Na2TiMoO6 (No. 146) | revPBE (remark: doubtful: it includes the strain energy of another functional's geometry) | formation enthalpy: -2.13 eV atom⁻¹